H-covered In0.5Ga0.5P(001)-2×2, gain peak (mostly the symmetric P-H stretch of PH2 bonded to P) in the infrared difference spectrum (after less before, reacting groups only, field normal to the surface, 20 cm-1 line width) of the step PH3(g) + H* → PH2* + H2(g) (at a surface P atom; with one H on each dimer), computational cell 1.3 nm² in area; r2SCAN+rVV10 (remark: not checked against measurements; the product may have lower forms); integrated absorption intensity A gained per cell, as for one IR line of equal height 6.9 km/mol
clean (100) surface of TiN, recoil ejection of N from the surface, kick 25° from the outward normal at a random open azimuth to the N atom, which has 5 N-Ti bonds to the surface and is outermost, 0.71 nm² cell at 0 K; r2SCAN molecular dynamics (remark: not checked against measurements; from the kinematics of one elastic head-on hit from behind, so not a sputtering threshold); kinematic minimum of the He ion energy for producing the threshold recoil 16.5 eV; kinematic minimum of the Ne ion energy for producing the threshold recoil 11.8 eV; kinematic minimum of the Ar ion energy for producing the threshold recoil 14.8 eV; kinematic minimum of the Kr ion energy for producing the threshold recoil 23.3 eV; kinematic minimum of the Xe ion energy for producing the threshold recoil 32.8 eV; electron energy at which the maximum energy transfer T_max equals the threshold recoil energy 68.3 keV
CH3F/Mo(110); r2SCAN+rVV10//rev-vdW-DF2 (remark: the same calculation in rev-vdW-DF2 missed its lab check); E_ads (negative if bound) -0.45 eV; formation energy w.r.t. CH4(g) + HF(g) + H2(g) 0.75 eV
one Sn atom on free-standing monolayer 1H-TaS2 with one S vacancy in the upper face, where it lands from above; rev-vdW-DF2; Bader effective charge of Sn, positive for electron loss 0.53 e; atomic moment of tin by Hirshfeld analysis 0.00 μ_B; net spin moment 0 μ_B; distance of closest approach between Sn and Ta atoms 3.16 Å